Calculated properties

ruthenium (space group No. 225), under negative hydrostatic pressure
functional: r2SCAN meta-GGA
remark: run without spin, though a magnetic state lies lower at the highest stress; past the first instability in r2SCAN
separation r(Ru–Ru) of the neighboring atoms pulled apart most on loading to 4% mean linear strain: 2.783 angstrom
separation r(Ru–Ru) of the neighboring atoms pulled apart most on loading to 6% mean linear strain: 2.837 angstrom
separation r(Ru–Ru) of the neighboring atoms pulled apart most on loading to 8% mean linear strain: 2.890 angstrom
separation r(Ru–Ru) of the neighboring atoms pulled apart most on loading to 10% mean linear strain: 2.944 angstrom
separation r(Ru–Ru) of the neighboring atoms pulled apart most on loading to 12% mean linear strain: 2.997 angstrom
separation r(Ru–Ru) of the neighboring atoms pulled apart most on loading to 14% mean linear strain: 3.051 angstrom